Simulation summary

Crystal, System, Theory, Volume per cation site at the transition state [Å3], Saddle-point c/a ratio, Calculated energy gap (at the transition state) [eV]
"(Zn, Si)-codoped w-GaN with Zn on 8.33% and Si on 8.33% of cation sites", "fully relaxed, one Ga40Zn4Si4N48 SQS, uniform switching through the layered hexagonal (P6_3/mmc) structure", r²SCAN+rVV10, 21.81, 1.413, 1.91